formula & system & theory & remark & molecular E_ads, negative for exothermic adsorption [eV] \\
\hline
amorphous HfO2 with 6.7 OH per 100 Å² of surface & (cyclopentadienyl)tris(dimethylamido)hafnium adsorbed on a full inhibitor layer of octylphosphonic acid (bound by OctPO3H2 + OH* → PC8H17O3* + H* + H2O; 5.0 per nm²), less one molecule per cell,, 1.19 nm² cell & optB88-vdW//r²SCAN+rVV10 & not checked against measurements; one patch of a glass that a learned potential made; the reference layer relaxed to a lower form & -1.10 \\
dried amorphous SiO2, with strained, exposed Si and 1.4 free OH per nm² & bis(ethylbenzene)molybdenum adsorbed, 1.45 nm² cell & optB88-vdW//r²SCAN+rVV10 & not checked against measurements; one patch of a glass that a learned potential made; the slab has a lower form & -1.37 \\
bare TiN(100) & bis(ethylcyclopentadienyl)ruthenium adsorbed on a full inhibitor layer of ethanethiol (bound by EtSH → C2H5S* + ½ H2; 5.0 per nm²), less one molecule per cell,, 1.78 nm² cell & optB88-vdW//r²SCAN+rVV10 & not checked against measurements & -1.17 \\
clean molybdenum (110) surface & Mo(CO)6 adsorbed on a full inhibitor layer of acetic acid (bound by AcOH → C2H3O* + O* + ½ H2; 3.9 per nm²), less one molecule per cell,, 1.54 nm² cell & optB88-vdW//r²SCAN+rVV10 & not checked against measurements & -0.88 \\